Calculated properties

Within HSEsol, Er (P63/mmc) (remark: 4f moments left out) is found to have an Er spin magnetic moment ms of 0.35 μ_B. Experiment gives it an ordered moment of 9 μB (hcp, for Er, neutron diffraction).